Computed values

Within r2SCAN meta-GGA, an O atom (bonded to 3 Ga; to 4 Ga without the defect; 2.26 Å from the defect) at an O vacancy holding two H (charge 0; as two H on metals; the missing O was bonded to 2 Ga and 2 Zn; nearest metals Zn at 1.8 Å, Ga at 2.0 Å, Ga at 2.1 Å, Zn at 2.3 Å and Ga at 3.3 Å) in amorphous Ga-Zn mixed oxide with a molar Ga-to-Zn ratio of 5:1 (remark: not checked against measurements; a learned potential made the glass; with the core hole its sign may differ) is found to have an initial-state ΔBE(O 1s) vs. the O mean in the defect-free film of -0.23 eV and an O 1s BE shift (initial state only, same atom, defective minus pristine) of -0.05 eV.
An O atom (bonded to 3 In; 3.53 Å from the defect) at interstitial H (charge +1; as a hydroxyl; nearest metals Ga at 2.4 Å, In at 2.6 Å, In at 2.9 Å, In at 2.9 Å and In at 3.1 Å) in amorphous In-Ga-Zn oxide (In:Ga:Zn = 3:2:1) was studied in r2SCAN meta-GGA (remark: not checked against measurements; a learned potential made the glass; includes a lasting rearrangement of the glass; without the cell's charged background, about 0.2 eV higher per unit of positive charge; with the core hole its sign may differ), where its initial-state ΔBE(O 1s) vs. the O mean in the defect-free film equals -0.54 eV and its O 1s BE shift (initial state only, same atom, defective minus pristine) equals 0.12 eV.
An O vacancy holding one H (charge +1) in amorphous InGaZnO4 (cooled at 3 K/ps) was studied in r2SCAN meta-GGA (remark: not checked against measurements; a learned potential made the glass; without the cell's charged background, about 0.2 eV higher per unit of positive charge; with the core hole its sign may differ; some sites include a lasting rearrangement of the glass), where its ΔBE(O 1s) (initial state, with defect minus without for the same atoms, mean over O at r ≤ 4 Å from the defect, 21-site average) equals 0.09 eV, its O 1s core-level shift ΔE$_{B}$ in the initial-state approximation, averaged over all O within 4 Å of the defect and referenced to those atoms without the defect (lowest value among 21 sites) equals -0.07 eV and its maximum over 21 defect sites of the mean initial-state O 1s core-level binding-energy shift of O atoms within 4 Å of the defect, relative to the same atoms without the defect equals 0.27 eV.
Within r2SCAN meta-GGA, an O atom (bonded to 4 In; 3.70 Å from the defect) at interstitial H (charge +1; as a hydroxyl; nearest metals Ga at 2.7 Å, In at 2.8 Å, In at 2.8 Å, In at 2.8 Å and Zn at 2.9 Å) in amorphous In-Ga-Zn-O (In:Ga:Zn = 3:1:2) (remark: not checked against measurements; a learned potential made the glass; includes a lasting rearrangement of the glass; without the cell's charged background, about 0.2 eV higher per unit of positive charge; with the core hole its sign may differ) is found to have an initial-state ΔBE(O 1s) vs. the O mean in the defect-free film of 0.49 eV and an O 1s BE shift (initial state only, same atom, defective minus pristine) of -0.08 eV.
Within r2SCAN meta-GGA, an O atom (bonded to 2 In and 2 Zn; 2.82 Å from the defect) at interstitial H (charge +1; as a hydroxyl; nearest metals Zn at 2.4 Å, Zn at 2.5 Å, Zn at 2.6 Å, Zn at 2.8 Å and Zn at 2.9 Å) in amorphous In-Ga-Zn oxide (In:Ga:Zn = 1:3:6) (remark: not checked against measurements; a learned potential made the glass; includes a lasting rearrangement of the glass; without the cell's charged background, about 0.2 eV higher per unit of positive charge; with the core hole its sign may differ) is found to have an initial-state ΔBE(O 1s) vs. the O mean in the defect-free film of -0.19 eV and an O 1s BE shift (initial state only, same atom, defective minus pristine) of -0.01 eV.
An O atom (bonded to 1 In and 2 Ga; 2.89 Å from the defect) at an O vacancy (charge +2; the missing O was bonded to 4 Ga; nearest metals Ga at 2.2 Å, Ga at 2.2 Å, Ga at 2.5 Å, Ga at 2.7 Å and Ga at 3.5 Å) in amorphous In-Ga mixed oxide with a molar In-to-Ga ratio of 1:5 was studied in r2SCAN meta-GGA (remark: not checked against measurements; a learned potential made the glass; without the cell's charged background, about 0.2 eV higher per unit of positive charge; with the core hole its sign may differ), where its initial-state ΔBE(O 1s) vs. the O mean in the defect-free film equals 0.70 eV and its O 1s BE shift (initial state only, same atom, defective minus pristine) equals 0.60 eV.
An O atom (bonded to 2 In and 1 Ga; 2.93 Å from the defect) at interstitial H (charge -1; as a hydroxyl; nearest metals Zn at 2.5 Å, In at 2.7 Å, Zn at 2.7 Å, In at 3.0 Å and Ga at 3.1 Å) in amorphous In-Ga-Zn oxide (In:Ga:Zn = 2:2:1) was studied in r2SCAN meta-GGA (remark: not checked against measurements; a learned potential made the glass; metals trap two of the electrons, and in HSE06 such forms are almost never as stable as charge +1; without the cell's charged background, about 0.2 eV higher per unit of positive charge; with the core hole its sign may differ), where its initial-state ΔBE(O 1s) vs. the O mean in the defect-free film equals 0.15 eV and its O 1s BE shift (initial state only, same atom, defective minus pristine) equals -0.14 eV.
Within r2SCAN meta-GGA, an O atom (bonded to 2 Ga and 2 Zn; 3.83 Å from the defect) at an O vacancy (charge +2; the missing O was bonded to 2 In, 1 Ga and 1 Zn; nearest metals In at 2.1 Å, Ga at 2.2 Å, Zn at 2.5 Å, Zn at 3.6 Å and In at 3.6 Å) in amorphous In-Ga-Zn-O (In:Ga:Zn = 1:3:2) (remark: not checked against measurements; a learned potential made the glass; without the cell's charged background, about 0.2 eV higher per unit of positive charge; with the core hole its sign may differ) is found to have an initial-state ΔBE(O 1s) vs. the O mean in the defect-free film of 0.55 eV and an O 1s BE shift (initial state only, same atom, defective minus pristine) of 0.27 eV.
An O atom (neighbours Zn at 1.94 Å (which has 4 O), Zn at 2.02 Å (4 O), In at 2.05 Å (5 O); 2.37 Å from the defect) at interstitial H (charge -1; as H on metal; nearest metals Zn at 1.6 Å, Zn at 1.9 Å, Zn at 2.1 Å, Zn at 2.3 Å and Zn at 3.0 Å) in amorphous In-Ga-Zn-O (In:Ga:Zn = 2:1:3) was studied in r2SCAN meta-GGA (remark: not checked against measurements; a learned potential made the glass; usually not the lowest form at this charge; without the cell's charged background, about 0.2 eV higher per unit of positive charge; with the core hole its sign may differ), where its initial-state ΔBE(O 1s) vs. the O mean in the defect-free film equals -0.32 eV and its O 1s BE shift (initial state only, same atom, defective minus pristine) equals -0.49 eV.
Within r2SCAN meta-GGA, an O atom (bonded to 2 In and 2 Zn; 3.56 Å from the defect) at an O vacancy (charge +2; the missing O was bonded to 2 In and 2 Zn; nearest metals In at 2.2 Å, Zn at 2.3 Å, Zn at 2.4 Å, In at 2.6 Å and Zn at 3.4 Å) in amorphous In-Zn mixed oxide with a molar In-to-Zn ratio of 1:2 (remark: not checked against measurements; a learned potential made the glass; includes a lasting rearrangement of the glass; without the cell's charged background, about 0.2 eV higher per unit of positive charge; with the core hole its sign may differ) is found to have an initial-state ΔBE(O 1s) vs. the O mean in the defect-free film of -0.08 eV and an O 1s BE shift (initial state only, same atom, defective minus pristine) of 0.22 eV.
An O atom (bonded to 2 In and 1 Ga; 2.56 Å from the defect) at interstitial H (charge -1; as H on metal; nearest metals In at 1.9 Å, In at 2.0 Å, Ga at 2.6 Å, In at 2.9 Å and Ga at 3.4 Å) in amorphous In-Ga mixed oxide with a molar In-to-Ga ratio of 1:1 was studied in r2SCAN meta-GGA (remark: not checked against measurements; a learned potential made the glass; usually not the lowest form at this charge; includes a lasting rearrangement of the glass; without the cell's charged background, about 0.2 eV higher per unit of positive charge; with the core hole its sign may differ), where its initial-state ΔBE(O 1s) vs. the O mean in the defect-free film equals 0.03 eV and its O 1s BE shift (initial state only, same atom, defective minus pristine) equals -0.11 eV.
Within r2SCAN meta-GGA, an O atom (bonded to 1 In, 1 Ga and 1 Zn; 3.59 Å from the defect) at interstitial H (charge +1; as a hydroxyl; nearest metals Ga at 2.4 Å, Ga at 2.6 Å, In at 2.8 Å, Zn at 3.1 Å and In at 3.3 Å) in amorphous In-Ga-Zn-O (In:Ga:Zn = 1:1:2) (remark: not checked against measurements; a learned potential made the glass; without the cell's charged background, about 0.2 eV higher per unit of positive charge; with the core hole its sign may differ) is found to have an initial-state ΔBE(O 1s) vs. the O mean in the defect-free film of -0.12 eV and an O 1s BE shift (initial state only, same atom, defective minus pristine) of 0.21 eV.
Within r2SCAN meta-GGA, an O atom (bonded to 1 Ga and 2 Zn; 2.80 Å from the defect) at interstitial H (charge -1; as H on metal; nearest metals Zn at 1.7 Å, Zn at 1.8 Å, Zn at 2.6 Å, Zn at 3.3 Å and Zn at 3.3 Å) in amorphous Ga-Zn mixed oxide with a molar Ga-to-Zn ratio of 1:5 (remark: not checked against measurements; a learned potential made the glass; usually not the lowest form at this charge; without the cell's charged background, about 0.2 eV higher per unit of positive charge; with the core hole its sign may differ) is found to have an initial-state ΔBE(O 1s) vs. the O mean in the defect-free film of -0.16 eV and an O 1s BE shift (initial state only, same atom, defective minus pristine) of 0.04 eV.
An O atom (bonded to 2 Ga and 1 Zn; 3.22 Å from the defect) at an O vacancy holding one H (charge +1; as H on metal; the missing O was bonded to 1 In, 1 Ga and 1 Zn; nearest metals Ga at 1.6 Å, Zn at 2.0 Å, In at 2.4 Å, Zn at 3.5 Å and Zn at 3.7 Å) in amorphous In-Ga-Zn-O (In:Ga:Zn = 2:1:2) was studied in r2SCAN meta-GGA (remark: not checked against measurements; a learned potential made the glass; without the cell's charged background, about 0.2 eV higher per unit of positive charge; with the core hole its sign may differ), where its initial-state ΔBE(O 1s) vs. the O mean in the defect-free film equals -0.04 eV and its O 1s BE shift (initial state only, same atom, defective minus pristine) equals 0.28 eV.
Within r2SCAN meta-GGA, an O atom (bonded to 3 In and 1 Zn; 3.82 Å from the defect) at an O vacancy holding one H (charge +1; as H on metal; the missing O was bonded to 1 In, 1 Ga and 2 Zn; nearest metals In at 1.9 Å, Zn at 2.0 Å, Zn at 2.1 Å, Ga at 2.2 Å and Ga at 3.6 Å) in amorphous In-Ga-Zn-O (In:Ga:Zn = 2:1:1) (remark: not checked against measurements; a learned potential made the glass; without the cell's charged background, about 0.2 eV higher per unit of positive charge; with the core hole its sign may differ) is found to have an initial-state ΔBE(O 1s) vs. the O mean in the defect-free film of 0.24 eV and an O 1s BE shift (initial state only, same atom, defective minus pristine) of 0.49 eV.
Within r2SCAN meta-GGA, an O atom (bonded to 1 In and 3 Zn; 3.40 Å from the defect) at an O vacancy (charge +2; the missing O was bonded to 2 In and 2 Zn; nearest metals In at 2.1 Å, Zn at 2.6 Å, Zn at 2.6 Å, In at 2.7 Å and Zn at 3.2 Å) in amorphous In-Zn mixed oxide with a molar In-to-Zn ratio of 1:3 (remark: not checked against measurements; a learned potential made the glass; includes a lasting rearrangement of the glass; without the cell's charged background, about 0.2 eV higher per unit of positive charge; with the core hole its sign may differ) is found to have an initial-state ΔBE(O 1s) vs. the O mean in the defect-free film of 0.47 eV and an O 1s BE shift (initial state only, same atom, defective minus pristine) of 0.12 eV.